Computed values

Crystal  Symmetry  System  Method  Remark  Electron affinity (EA) from the DD-RSH-CAM hybrid functional [eV]  DD-RSH-CAM ionization potential of the most stable surface [eV]
wurtzite-derived N2SiZn  -  (100)-oriented surface  DD-RSH-CAM, as a correction to r2SCAN+rVV10  -  1.78  7.39
berlinite-type GaO4P  -  (01-12)-oriented surface  DD-RSH-CAM, as a correction to r2SCAN  -  1.68  11.26
AlCNSi  No. 156  (11-20)-oriented surface  DD-RSH-CAM, as a correction to r2SCAN  -  1.47  6.45
AgInMgSe3  No. 8  (010)-oriented surface  DD-RSH-CAM, as a correction to r2SCAN  -  4.45  6.19
ordered Ga0.5Al0.5N  No. 156  (10-10)-oriented surface  DD-RSH-CAM, as a correction to r2SCAN+rVV10  -  2.00  6.92
InGa2N3  Cmc21  (310) surface  DD-RSH-CAM, as a correction to r2SCAN+rVV10  about 0.4 eV more on a face of like energy  3.85  6.33
Na2SiTeO6  R3  (0001) surface  DD-RSH-CAM, as a correction to r2SCAN  -  -0.53  7.05
Ca3Ga2O6  I4/mmm  (101) surface  DD-RSH-CAM, as a correction to r2SCAN  -  1.88  6.67
rhombohedral Al4C3  R-3m  (0001) surface  DD-RSH-CAM, as a correction to r2SCAN  -  2.23  4.55
As3HO6  No. 14  (10-1)-oriented surface  DD-RSH-CAM, as a correction to r2SCAN  -  1.28  8.82